According to a mean-field microkinetic model on RPBE//rev-vdW-DF2 (worse than guessing on published processes), thermal ALD of TiN on N/Ti-terminated TiN(100) from TiCpCl3, then NH3 (doses: 10 Pa for 2 s then 100 Pa for 10 s, with 5 s purges) (remark: this model missed its lab check; the model lacks some of a nitride's states, so a lack of growth may be false; the model has no sink for the precursor's carbon, so any that stays limits growth; no growth of TiN, with solid C favoured; that may be false, as this functional puts deposition too far uphill) has a net N growth per cycle (400 °C) of 0.0094 atoms/nm² and a net Ti growth per cycle (400 °C) of 0.0094 atoms/nm².